First-principles data

| Crystal | Space group | Case | Method | Remark | Result |
|---|---|---|---|---|---|
| 4H-SiC(1-100)/SiO2 interface structure | - | Si atom (bonded to 4 C at 1.84 to 1.93 Å; 2.1 Å from the defect's centre; 1.1 Å into the 4H-SiC from the interface) at interstitial H (charge -1; 1.7 Å into the 4H-SiC from the interface) in a stack | HSE06 ΔSCF | atoms' shifts narrowly missed their lab check; one small model of the interface; the frozen core made Si's shifts 12% too large in test molecules | ΔBE(Si 2p) vs. the interior average of defect-free 4H-SiC -0.50 eV |
| reaction of the F⁻ anion with Hf(OH)3–OHf(OH)3 (model compound for HfO2) that cleaves the Hf–O linkage in water | - | 6 additional explicit waters, etchant concentration 1 mol/L, via initial coordination of the entering group to the metal | ωB97M-V/SMD//B3LYP-D4 | this method missed its lab check; the change with temperature is unreliable; the metal has fewer neighbors than in many solids, so may react far more easily than its film; the metal may hold too few waters; ωB97M-V's barriers on metals are below measured ones; forms with a further bridge, which can be much lower, were left out | largest free energy barrier at 80 °C measured from the reactants or any preceding minimum 48.8 kJ mol⁻¹; log10 of the Eyring rate constant per bond (s⁻¹) at 80 °C and 1 M etchant 5.6 |
| bare InP(110) | - | etch step PF3(g) → F (on 1 In) + PF2 (on 1 P) (PF3 breaking its P-F bond), 1.47 nm² cell | transition-state theory on RPBE//r2SCAN+rVV10 | not checked against measurements; the saddle may be that of another motion | log10 of the rate in s⁻¹ at which a free site reacts over the barrier with the gas at 1 Torr, 25 °C -10.8; log10 of the rate in s⁻¹ at which a free site reacts over the barrier with the gas at 1 Torr, 250 °C -5.5; log10 of the rate in s⁻¹ at which a free site reacts over the barrier with the gas at 1 Torr, 600 °C -2.5 |
| diamond-cubic Ge | Fd-3m | N on Ge's site next to Sn on Ge's site, at the measured lattice, charge -1, Cs symmetry, atom: the defect's N, with 2 Ge and 1 Sn as neighbours | r2SCAN | the structure may be metastable in r2SCAN | maximum eigenvalue of the atom's 3×3 on-site Hessian block (all other atoms frozen) 18.6 eV/Å²; on-site force constant along the intermediate principal axis (all other atoms fixed) 14.1 eV/Å²; smallest eigenvalue of the on-site force-constant matrix with all other atoms held fixed 1.59 eV/Å² |
| baddeleyite-type hafnium dioxide | - | tin on the hafnium site neighboring strontium on the hafnium site, charge state -2 | r2SCAN | - | Bader atomic charge at a single O site (distance to defect centre: 4.3 Å) -1.35 e |
| YAG (Y3Al5O12) | Ia-3d | K on Y's site | r2SCAN with HSE06 band edges + a polaron self-interaction correction | the host's gap may be too narrow | E(2−/−) - E_VBM 2.12 eV; E_CBM - E(2−/−) 4.14 eV |
| a-In–Ga–Zn–O with cation ratio In:Ga:Zn = 1:3:6 | - | Ga atom (bonded to 4 O; 3.07 Å from the defect) (the lower in coupling of 2 such) at an O vacancy (charge +2; the missing O was bonded to 1 Ga and 2 Zn; nearest metals Zn at 2.3 Å, Zn at 2.4 Å, Zn at 2.9 Å, Ga at 3.0 Å and Ga at 3.1 Å) | r2SCAN | such values missed their lab check; a learned potential made the glass; includes a lasting rearrangement of the glass | ⁷¹Ga quadrupolar coupling constant C_Q -17.6 MHz; asymmetry ηQ of the quadrupole coupling tensor 0.21 |
| otherwise H-covered 3C-SiC(001)-2×1 | - | reaction NH3(g) → NH2* + H* (dissociative adsorption) at the two atoms of one dimer (bare Si and bare Si), 1.52 nm² supercell | transition-state theory on RPBE//r2SCAN+rVV10 | r2SCAN+rVV10 missed its lab check on barriers | decadic logarithm of the rate per available site in 1/s, from the gas phase over the barrier, at 1 Torr and 1600 °C 3.4; log10[k(1100 °C)/s⁻¹], starting from the adsorbed state 10.4; log10[k(1350 °C)/s⁻¹], starting from the adsorbed state 10.7; log10[k(1600 °C)/s⁻¹], starting from the adsorbed state 11.0 |
| clean 2×1-reconstructed Si(001) surface | - | band of the wag of SiH2 bonded to C and Ge (mixed with the rock of CH3 bonded to Si; Si-C stretch of CH3 bonded to Si; one mode per cell) at the reacting site after the step SiH3CH3(g) → SiH2CH3* + H* (at neighbouring atoms of two dimers in one row (bare Si and bare Ge)), 2.4 nm² surface cell | r2SCAN+rVV10 | the product may have lower forms | harmonic frequency 668 cm⁻¹; harmonic frequency with H replaced by D 492 cm⁻¹ |
| acetic acid adsorbed on α-cristobalite SiO2(101) with 4.9 Si-H per nm² | - | molecular adsorption, coverage 0.61 nm⁻² | RPBE-D3//r2SCAN+rVV10 | not checked against measurements; at best metastable, as a reacted form is lower in r2SCAN+rVV10 | ΔE_ads (negative means binding) -0.33 eV |
| yttrium at the (10-12)[1-210] symmetric tilt grain boundary in hcp ruthenium | - | solute concentration at the boundary of 1 atom/0.69 nm² | r2SCAN | this method missed its lab check | E_seg at the most favorable segregation site, relative to a substitutional site in bulk Ru (negative if bound) -1.51 eV |
| amorphous In-Zn oxide (In:Zn = 1:5) | - | Zn atom (bonded to 4 O; 3.79 Å from the defect) at interstitial H (charge +1; as a hydroxyl; nearest metals Zn at 2.3 Å, Zn at 2.4 Å, In at 2.5 Å, In at 2.7 Å and Zn at 2.9 Å) | HSE06 on r2SCAN geometries | such values missed their lab check; a learned potential made the glass | ⁶⁷Zn C_Q 33.6 MHz |
| In-Zn-O in the amorphous phase (In:Zn at. ratio 2:1) | - | O atom (bonded to 3 In and 1 Zn; to 3 In without the defect; 2.76 Å from the defect) at interstitial H (charge -1; as a hydroxyl; nearest metals Zn at 2.4 Å, In at 2.5 Å, Zn at 2.8 Å, Zn at 2.8 Å and Zn at 2.9 Å) | LAK on r2SCAN geometries | such values missed their lab check; a learned potential made the glass; it may ionize in a larger cell; metals trap two of the electrons, and in HSE06 such forms are almost never as stable as charge +1; includes a lasting rearrangement of the glass | NQCC C_Q for ¹⁷O 2.67 MHz |
| a free-standing (110) film of 6 cation layers cut from rutile (P42/mnm) GeO2 | - | 2×1 cell, bare, doped with 2 La for Ge and 1 O vacancy per 36 Å² cell, dopants in the outermost cation layer | LDA on r2SCAN+rVV10 geometries | the same calculation in r2SCAN+rVV10 missed its lab check | segregation energy E_seg relative to the centre of the film (negative if favourable) -1.028 eV per La |
| the reaction Cu(hfac)(cod)* → Cu(cyclo[CH2CH2CHCHCH2CHCHCH])(hfac)* + H* on Al-terminated θ-CuAl2(001) precovered with 1.6 hfac per nm² | - | 1.83 nm² cell, cod: 1,5-cyclooctadiene, hfac: hexafluoroacetylacetonate | optB88-vdW//rev-vdW-DF2 | the same calculation in rev-vdW-DF2 missed its lab check on clean surfaces' barriers; the surface itself rearranges; the layer rearranges into a higher form than its reference, and a lower one may exist; an adsorbed state may be short-lived; it may split as it lands; the barrier may be far too high, as the path may not begin at the reactant's lowest pose; the barrier may be too low, as DFT didn't follow the whole path | energy barrier for the surface reaction from the adsorbed initial state 1.86 eV |
| bare (0001) face of beta-Si3N4 | - | surface N atom (bonded to 2 Si, and to W of the adsorbate; 0.2 Å below the adsorbate-free surface's top heavy atom; one of 3 alike) beside intact adsorbed W(NtBu)2(NMe2)2, coverage 0.67 × 10¹⁴ cm⁻² | r2SCAN+rVV10 | the surface is metastable, as it has a lower form; partly dissociated, with a bond stretched by over 18% | shortest N-Si bond distance 1.67 Å; maximum bond distance r_max(N–Si) 1.73 Å; r(N_surf–W_ads) 2.39 Å |
| first intermediate of Si–O bond scission in SiF3-OSiH3 (SiO2 cluster model) by aqueous HF2⁻ | - | no further explicit waters, etchant at 1 mol/L, associative path; at this point: adduct | B3LYP-D4/C-PCM | - | internuclear distance of the scissile Si–O bond to the leaving group 1.680 Å |
| In-Ga-O in the amorphous phase (In:Ga at. ratio 2:1) | - | O atom (bonded to 1 In and 2 Ga; 3.37 Å from the defect) at an O vacancy (charge +2; the missing O was bonded to 2 In and 2 Ga; nearest metals In at 2.1 Å, Ga at 2.2 Å, In at 2.2 Å, Ga at 2.5 Å and Ga at 3.7 Å) | r2SCAN | such values missed their lab check; a learned potential made the glass | NQCC C_Q for ¹⁷O 2.99 MHz; asymmetry ηQ of the quadrupole coupling tensor 0.83 |
| cubic cerium(IV) oxide | - | hafnium on the cerium site | DD-RSH-CAM | - | PL FWHM (300 K, electron capture, initial charge +3) 0.86 eV |
| clean (110) surface of tungsten | - | one impact of a neutral 50 eV Ar atom, approach at 55° from perpendicular, extrapolated incoming path passing two first-layer W atoms at 1.28 and 1.59 Å, target temperature 0 K, depth increasing inward from the highest host atom | r2SCAN molecular dynamics | one trajectory, not a mean | rise in potential energy 0.8 fs into the simulation -0.03 eV; rise in potential energy 5 fs into the simulation -0.03 eV; rise in potential energy 9.2 fs into the simulation -0.01 eV; rise in potential energy 13.4 fs into the simulation 0.09 eV; rise in potential energy 17.6 fs into the simulation 0.40 eV; rise in potential energy 21.8 fs into the simulation 0.98 eV |
| zinc-blende Si0.5Ge0.5 | - | cobalt on the silicon site, an ordered alloy, charge 0, spin 1/2, about C3v symmetry, nucleus: Co with 4 Ge at 2.35 to 2.40 Å, part of the defect and with the most spin | PBEsol on HSE06 geometries | transition-metal guests' couplings missed their lab check; another electronic state than HSE06's; may be spin-contaminated; the orbital term is left out, and may be large | isotropic hyperfine coupling constant of ⁵⁹Co -38.8 MHz; ⁵⁹Co dipolar hyperfine term A_dip (A∥ = A_iso + 2A_dip) 78.1 MHz |
| cubic yttrium(III) oxide | - | aluminum on the yttrium site neighboring calcium on the yttrium site, charge 0, spin 1/2, on the Y site with 6 O at a mean 2.28 Å and the Y site with 6 O at a mean 2.28 Å, about C1 symmetry, nucleus: O with 4 Y at 2.23 to 2.35 Å, 2.81 Å from the atom with the most spin | r2SCAN on HSE06 geometries | a lower, rearranged state exists; in a test radical the isotropic part was over 25% off the all-electron value | ¹⁷O isotropic hyperfine coupling constant -13.2 MHz; axial component of the ¹⁷O hyperfine tensor, (A∥ − A_iso)/2 -10.3 MHz |
| ScAl2 | Fd-3m, cubic | free-standing 0.65 nm thick (111) film, [1-21] transport at 300 K, 5 atomic layers, two Al-terminated surfaces with an as-cut outer Al–Sc interlayer distance of 1.64 Å | PBEsol on rescaled r2SCAN geometries | not checked against measurements; very sensitive to the Fermi level | ballistic conductance per unit width G/W 3.70 G₀/nm; ballistic conductance per unit area 0.440 ×10¹⁵ S/m²; conductance per unit cross section relative to bulk in the ballistic limit 0.804; relative conductivity σ/σ_bulk (constant-τ approximation, same τ for both) 0.704 |
| GeO2 in non-crystalline form | - | reaction Ge-O + HBr → Ge-Br + H-O of one molecule with one Ge-O bond, single typical site, bond length 1.76 Å, target Ge coordination: 4 O, leaving O coordination: 2 Ge, bond angle at O: 116°, molecule alongside but not yet reacted | r2SCAN+rVV10 | a learned potential made the glass | Bader charge on the attacked Ge atom 2.49 e; Bader effective charge of the departing O atom -1.23 e; AIM charge on the bromine atom from the reactant molecule -0.15 e; Bader charge of the transferred hydrogen 0.18 e |